Calculated properties

With r2SCAN, we obtain for an H atom (neighbours Ga at 1.59 Å (which has 3 O), Zn at 1.92 Å (4 O); nearest O at 2.52 and 2.72 Å) at an O vacancy holding two H (charge +2; as one H on metal and a hydroxyl; the missing O was bonded to 2 Ga and 1 Zn; nearest metals Ga at 1.7 Å, Zn at 2.0 Å, Ga at 2.5 Å, Zn at 2.9 Å and Ga at 3.1 Å) in amorphous Ga-Zn oxide (Ga:Zn = 2:1) (remark: such values missed their lab check, which had only other elements; a learned potential made the glass; includes a lasting rearrangement of the glass) a quadrupole coupling C_Q of ²H of 0.073 MHz and a field-gradient asymmetry η of 0.27. With ωB97M-V with measured sublimation enthalpies and rev-vdW-DF2's formation energy of the solid, we obtain for the reaction 5 Ni(CH2CHCH2)Cp(g) + 13 Al(C2H5)3(g) → Ni5Al3(s) + 5 Al(C2H5)2Cp(g) + 5 Al(CH2CHCH2)(C2H5)2(g) + 19 C2H4(g) + 19/2 H2(g) (remark: this method missed its lab check) a reaction enthalpy at 298 K of 3.34 eV. With TASK, we obtain for near-interfacial O_i defect in an a-Al2O3/a-SiO2 stack (0.1 Å into the amorphous SiO2 from interface 2, bonded to 1 Al + 1 O at charge +1, bonded to 3 Al at charge -2) (remark: one site in one model; a metastable level in HSE06; the same calculation in HSE06 missed its lab check) a transition level above valence band of amorphous Al2O3 (0/-1) of 0.61 eV and a transition level above valence band of amorphous Al2O3 (-1/-2) of 0.43 eV. Calculations on the reaction H* + H* → H2(g) (recombinative desorption) at two top atoms that face each other across a trough (Al-H and N-H) on otherwise uncovered (10-10) surface of AlN (1.23 nm² cell) with ωB97M-V//r²SCAN+rVV10 (remark: not checked against measurements) yield a reaction energy (to the separated products) of 1.41 eV, a reaction energy (to the adsorbed products, before desorption) of 1.15 eV and a desorption energy of the gaseous product of 0.26 eV. With RPBE//r²SCAN+rVV10, we obtain for the removal of one surface atom as GaF(g) on F adsorbed on clean GaAs(110), coverage 17.7 nm⁻² (1.35 nm² cell) (remark: not checked against measurements; a rebuilt layer, which a real surface needn't reach; an upper bound) a removal energy (at the easiest site found, with any ligands taken from the surface) of 2.96 eV. With rev-vdW-DF2//r²SCAN+rVV10, we obtain for the reaction B-N-H* + Ti(NMe2)4 → B-N-Ti(NMe2)3* + HNMe2 (next cycle's ligand exchange; following N-H* + BCl3 → N-BCl2* + HCl and then N-BCl2* + NH3 → N-BCl(NH2)* + HCl and then N-BCl(NH2)* + NH3 → N-B(NH2)2* + HCl; the grafted B is bonded to one NH of the surface) on β-Si3N4(0001) surface with 6.0 NH2/nm² and 6.0 NH/nm² (1.50 nm² cell) (remark: not checked against measurements) an adsorption energy before reaction (negative if bound) of -0.65 eV, a reaction energy (from the separated reactants to the separated products) of -0.39 eV, a reaction energy (from the separated reactants to the adsorbed products, before desorption) of -0.82 eV and a desorption energy of the gaseous product of 0.42 eV. Calculations on atomic B on the Si-terminated ZrSi2(021) surface (axes c < a < b, 1.6 B atoms/nm², most stable site) with rev-vdW-DF2 (remark: this method missed its lab check on pure metals) yield an adsorption energy (B taken from gaseous BH3 minus 3/2 H2, negative if exothermic) of -0.77 eV. Calculations on Ru-doped Σ9 (114)[1-10] symmetric tilt grain boundary of fcc Ir (most stable site, one solute atom per 1.25 nm²) with r2SCAN yield a shortest Ru-Ir distance from the solute of 2.68 Å, a Bader charge of the Ru solute of 0.39 e and a Voronoi volume of the Ru solute of 14.1 Å³. Calculations on the reaction H2O* + O* → 2 OH* on Al/Cu-terminated η2-CuAl(001) (axes b < c < a) with harmonic transition-state theory on optB88-vdW//rev-vdW-DF2 (remark: the same calculation in rev-vdW-DF2 missed its lab check on barriers) yield a log10 of the forward rate constant in s⁻¹ (200 °C, per site at unit coverages) of 11.3, a log10 of the forward rate constant in s⁻¹ (300 °C, per site at unit coverages) of 11.5, a log10 of the forward rate constant in s⁻¹ (400 °C, per site at unit coverages) of 11.7 and a log10 of the backward rate constant in s⁻¹ (300 °C, per site at unit coverages) of 4.2. Calculations on an ordered monolayer of the phosphonic acid C18H39O3P (R-PO(OH)2 → RPO3H* + ½ H2, R = octadecyl) on theta-TaN(0001) terminated by Ta with optB88-vdW on rev-vdW-DF2 geometries (remark: not checked against measurements; the uncoated surface has a lower, rebuilt form; a small difference, which magnifies errors; at one density or more, a head's P has sunk onto the metal, so it's no plain phosphonate; at one density or more, a packing that reacted further is lower, so the layer may not last; at one density or more, a proton has passed between the heads, so the equation gives their average form) yield a reaction energy per added molecule (on going from 3.36 to 3.84 per nm², negative if favourable) of -8.4 eV and a reaction energy per added molecule (on going from 3.84 to 4.48 per nm², negative if favourable) of -4.3 eV. With r²SCAN+rVV10, we obtain for the reaction GaBr* + F* + HBr(g) → GaBr2* + HF(g) at a top Ga atom (originally bonded to 3 N and 3 F) on GaN(0001) with F:Ga(top) = 3:4 (1.40 nm² cell) (remark: not checked against measurements; a state may be metastable; the polar slab has an unscreened field) a reaction energy of the ligand's uptake of -0.56 eV. Calculations on antipolar orthorhombic (Pbca) ZrO2 with Ba on 6.25% of the cation sites and Ta on 12.5% of the cation sites (stress-free, one quasi-random Zr26Ta4Ba2O64 cell) with PBEsol (remark: not checked against measurements) yield an energy relative to the polar Pca21 phase of -12.5 meV per formula unit.